DFT results

When HfNi2Te3 (No. 12) is calculated with PET-OMat-S (machine-learned potential), the volume is 23 Å³ per atom.